{"formula": "RbKCs2Te4Se2", "sg": "Cm", "xc": "r²SCANh", "remark": "doubtful: it includes the strain energy of another functional's geometry", "energy relative to the composition-weighted average of Cs2KRbTe6 and Cs2KRbSe6 in their Cm forms [meV atom⁻¹]": 50.23}